Calculated properties

| Formula | Symmetry | Case | Method | Remark | Result |
|---|---|---|---|---|---|
| MoO2Br2(a) → MoOBr2(a) + O(a) on the Mo(110) surface with a preadsorbed aluminum density of 14.3 atoms/nm² | - | 1.12 nm² surface supercell | harmonic transition-state theory on rev-vdW-DF2 | this method missed its lab check on clean surfaces' barriers; the barrier may be far too high, as the top wasn't joined to the reactant; no saddle, as the path falls straight to the products; may be too fast, as any rise to the separated fragments isn't counted | common logarithm of the reaction probability per molecule striking the surface from the gas at 300 °C 0.0 |
| polar orthorhombic hafnium dioxide | No. 29 | Al–vacancy defect pair (Al_{Hf}–Vac_{O}), charge +2, spin 1/2, on the O site with 4 Hf at a mean 2.18 Å, about C1 symmetry, nucleus: O with 1 Al at 1.93 Å and 2 Hf at 2.32 to 2.50 Å, with the most spin | r2SCAN on HSE06 geometries | the electron may be partly the host's own | ¹⁷O quadrupole coupling constant -10.9 MHz; net spin within the atom's Voronoi cell 0.683 electrons |
| CO on the (101) surface of α-cristobalite SiO2 carrying 4.9 OCH3 groups per nm² | - | coverage 0.61 per nm², reacted: C2H3O (with CH3 from the surface, on O) | RPBE-D3//r2SCAN+rVV10 | not checked against measurements; other products may be lower | energy change on reactive adsorption of the gas-phase molecule (negative if exothermic) -1.31 eV |
| aluminium nitride | - | Ge–vacancy defect pair (Ge_{Al}–Vac_{N}), net spin moment: 0 μB for charge +2, 1 μB for charge +1 | DFT-HSE06 | - | ε(2+/+) − E_v 3.01 eV; E_c − ε(2+/+) 2.58 eV |
| 4H-carborundum | - | Pb substitutional on Si, 4H polytype, Si(h) site, q = 0 | r2SCAN + T-matrix | not checked against measurements | lowest-lying phonon scattering resonance frequency, phase-shift derived, sharp or broad 3.4 THz |
| gas-phase ligand-exchange reaction IrCl3 + SiH2I2 → IrCl2I + SiH2ClI | - | - | transition-state theory with Eckart tunneling on PW6B95-D3(BJ)//ωB97X-D3(BJ) | not checked against measurements; overstated, as the saddle lies below the reactants; strong spin-orbit coupling is left out | log10 of the bimolecular rate constant in cm³/(molecule·s) at 100 °C (high-pressure limit) -9.8; log10 of the bimolecular rate constant in cm³/(molecule·s) at 200 °C (high-pressure limit) -10.3; log10 of the bimolecular rate constant in cm³/(molecule·s) at 300 °C (high-pressure limit) -11.1; log10 of the bimolecular rate constant in cm³/(molecule·s) at 400 °C (high-pressure limit) -11.8 |
| Ge(110), H-capped at every top Ge atom, with Br in place of 0.7 H per nm² | - | removal of one surface atom as GeBr(g), surface unit cell of 1.36 nm² | r2SCAN+rVV10 | not checked against measurements; an upper bound | removal energy at the easiest site found, with any ligands taken from the surface 4.67 eV |
| polar orthorhombic (Pca21) ZrO2 | - | on a (011) polar-phase template at +2% epitaxial strain, each phase in its own minimum-energy orientation | DFT-r2SCAN | not checked against measurements | energy relative to the polar orthorhombic Pca2_1 film 0.0 meV per formula unit |